Benchmark for YbB4 (P4/mbm)

Density
- calculated, r²SCAN+rVV10: 7.19 g/cm³
- calculated, r²SCAN: 7.15 g/cm³
- expt.: 7.31 g/cm³ (tetragonal)
- expt.: 7.22 g/cm³ (X-ray lattice parameters)
- expt.: 7.24 g/cm³ (tetragonal, theoretical density)
- expt.: 7.306 g/cm³ (X-ray density)